crystal & space group & system & functional & remark & result \\
\hline
the reaction Al(CH3CH(CH2)CH3)I2* → AlI2* + CH3CH(CH2)CH3* on Al-terminated D023-ZrAl3(110) & - & - & harmonic transition-state theory on optB88-vdW//rev-vdW-DF2 & the same calculation in rev-vdW-DF2 missed its lab check on barriers; no saddle, as the path falls straight to the products; a reactant or product has no intact minimum & log10 k$_{b}$ (s⁻¹ per site, unit coverages) at 300 °C 10.9 \\
hexagonal La$_{2}$O$_{3}$ & P-3m1, trigonal & vacancy-Zr pair (VO–ZrLa), charge -2, spin 3/2, on the O site with 4 La at a mean 2.39 Å, about C3v symmetry, nucleus: Zr with 3 O at 2.06 Å, part of the defect, 3.42 Å from the atom with the most spin & PBEsol on HSE06 geometries & hardly checked against measurements for such a metal; the isotropic part lacks core polarization & b(⁹¹Zr) (axial hf coupling, A∥ = a + 2b) -0.97 MHz \\
anatase TiO$_{2}$ & I4$_{1}$/amd, tetragonal & Y-N pair (YTi–NO), in its lowest form at each charge & r2SCAN & not checked against measurements & defect relaxation volume in charge state +1 at E$_{F}$ = E$_{VBM}$ 21.6 Å3; relaxation volume ΔV$_{rel}$ of the +1 charge state, Fermi energy at the conduction band edge 21.0 Å3 \\
Na$_{2}$Si$_{2}$O$_{5}$ in non-crystalline form & - & one N2 molecule, at one cell's bottleneck, in a ring of 3 Na, 3 Si and 6 O atoms, centred 1.04 Å from the nearest atom of the undisturbed glass, closest contact N to Na 2.43 Å & PBE0-D3(BJ) on r2SCAN+rVV10 geometries & not checked against measurements; a learned potential made the glass; bonds of the glass change; a lower path may be missing & percolation barrier for permeation through the glass, measured from the free gas 1.58 eV; migration barrier from the lowest-energy site to the highest saddle point on the most favorable path through the glass 1.69 eV \\
In-Ga-Zn oxide (amorphous, 2:3:1 metal atomic ratio) & - & In atom (with a share of the trapped electrons; neighbours O at 2.12, 2.22, 2.30 and 2.40 Å; nearest metal Ga at 2.75 Å; 1.8 Å from the defect) at an O vacancy (charge 0; the missing O was bonded to 1 In, 1 Ga and 1 Zn; nearest metals In at 1.8 Å, Ga at 2.0 Å, Zn at 2.2 Å, In at 3.3 Å and In at 3.5 Å) & LAK ΔSCF on r2SCAN geometries & not checked against measurements; a learned potential made the glass; includes a lasting rearrangement of the glass & In 3d core-level shift (CLS) from the mean In binding energy in the pristine film 0.12 eV \\
bare Ta(110) & - & ordered monolayer of the alkyne C10H18 (R-C≡CH → RCC* + ½ H2, R = octyl), 4.35 molecules per nm², 1 per cell & BEEF-vdW on rev-vdW-DF2 geometries & not checked against measurements & reaction energy per molecule relative to the uncoated surface and gas-phase molecules (negative = favorable) -4.11 eV; work function of the bare surface 5.01 eV \\
gaseous AlEtCl & - & name: chloro(ethyl)aluminium & binary-encounter-Bethe (BEB) theory on G0W0 levels//ωB97X-D3(BJ) & not checked against measurements & electron-impact ionization rate constant (Maxwellian EEDF, T$_{e}$ = 2 eV) 5.3e-16 m³/s; electron-impact ionization rate constant (Maxwellian EEDF, T$_{e}$ = 3 eV) 3.7e-15 m³/s; electron-impact ionization rate constant (Maxwellian EEDF, T$_{e}$ = 5 eV) 2.1e-14 m³/s; electron-impact ionization rate constant (Maxwellian EEDF, T$_{e}$ = 10 eV) 1e-13 m³/s \\
acetylacetone (enol) adsorbed on bare 4H-SiC(11-20) & - & coverage 0.93 per nm², intact & r2SCAN+rVV10 & this method missed its lab check; at best metastable, as a reacted form is lower in r2SCAN+rVV10 & binding energy to the surface (negative if bound) -3.81 eV \\
orthorhombic Hf0.5Zr0.5O2(100) on amorphous SiO2 & - & Zr atom (bonded to 6 O at 1.99 to 2.79 Å and 1 Cl at 2.50 Å; bonded to the added Cl; 1.5 Å into the orthorhombic Hf0.5Zr0.5O2 from the interface) at an O vacancy with added Cl (charge +1; 0.1 Å into the amorphous SiO2 from the interface) in a stack & r2SCAN ΔSCF on HSE06 geometries & atoms' shifts narrowly missed their lab check; one small model of the interface; the alloy is an ordered stand-in & Zr 3d CLS referenced to the mean line inside the orthorhombic Hf$_{0.5}$Zr$_{0.5}$O$_{2}$ without the defect 0.36 eV \\
amorphous Ga-Zn-O with Ga:Zn = 1:1 & - & O atom (bonded to 3 Zn; 2.51 Å from the defect) at an O vacancy holding one H (charge -1; as H on metal; the missing O was bonded to 2 Ga and 1 Zn; nearest metals Ga at 1.7 Å, Ga at 2.0 Å, Zn at 2.2 Å, Ga at 3.6 Å and Ga at 3.6 Å) & r2SCAN & not checked against measurements; a learned potential made the glass; metals trap two of the electrons; without the cell's charged background, about 0.2 eV higher per unit of positive charge; with the core hole its sign may differ & initial-state O 1s binding energy relative to the average for oxygen in the defect-free film -0.66 eV; initial-state O 1s core-level shift (CLS) from the same atom's binding energy in the pristine structure -0.15 eV \\
In-Ga-Zn oxide (amorphous, 1:3:2 metal atomic ratio) & - & In atom (bonded to 6 O; 3.65 Å from the defect) at an O vacancy (charge 0; the missing O was bonded to 3 Ga; nearest metals Ga at 1.6 Å, Ga at 2.5 Å, Zn at 2.6 Å, Ga at 2.6 Å and Ga at 3.3 Å) & HSE06 on r2SCAN geometries & such values missed their lab check, which had only other elements; a learned potential made the glass & ¹¹⁵In NMR quadrupolar coupling parameter C_Q -192 MHz \\
interstitial Mg in amorphous CaMgSi$_{2}$O$_{6}$ & - & charge +2, mean over cells & r2SCAN & a learned potential made the glass & Bader charge of Mg at the migration saddle point 1.76 e; M$_{tot}$ (migration transition state) 0.0 Bohr magnetons; d$_{NN}$(Mg) at the migration transition state 1.85 Å; elastic strain energy of the glass network at the migration transition state 4.62 eV \\
monoclinic ZrO$_{2}$ & P2$_{1}$/c, monoclinic & Li incorporated on the Zr sublattice (LiZr), charge -2, spin 1/2, about C1 symmetry, nucleus: O with 3 Zr at 2.05 to 2.20 Å, 2.72 Å from the atom with the most spin & HSE06 & this charge is never the stable one & isotropic ¹⁷O hyperfine constant A$_{iso}$ -10.1 MHz; ¹⁷O dipolar hyperfine coupling T (A∥ = a$_{iso}$ + 2T) -7.38 MHz; site spin magnetisation (Voronoi-cell integration) 0.041 electrons; PAW-sphere s spin population of the atom 0.002 electrons; p-orbital spin population in the atom's PAW sphere 0.037 electrons \\
mixed H/Cl-terminated Ge(100)-(2×1), made from the one-H-per-dimer-atom surface by replacing 4.7 H per nm² with Cl & - & 1.28 nm² cell & rev-vdW-DF2//r2SCAN+rVV10 & r2SCAN+rVV10 missed its lab check on level shifts & vacuum potential energy step change from the unmodified surface, relative to the deep-slab potential 1.26 eV \\
monoclinic HfO$_{2}$ & - & vacancy-Nb pair (VO–NbHf), charge -1, spin 1, on the O site with 4 Hf at a mean 2.20 Å, about C1 symmetry, nucleus: O with 3 Hf at 2.14 to 2.17 Å and 1 Nb at 2.24 Å, 2.24 Å from the atom with the most spin & PBEsol on HSE06 geometries & - & isotropic ¹⁷O hyperfine constant A$_{iso}$ 1.37 MHz; ¹⁷O dipolar hyperfine coupling T (A∥ = a$_{iso}$ + 2T) 1.91 MHz; site spin magnetisation (Voronoi-cell integration) 0.070 electrons \\
Ni at the Σ13 (510)[001] symmetric tilt grain boundary in fcc Cu & - & substituting for Cu 1.8 Å from the boundary plane, one solute atom per 0.98 nm² & r2SCAN & this method missed its lab check & solute binding energy relative to a substitutional site in bulk Cu, negative if bound 0.01 eV \\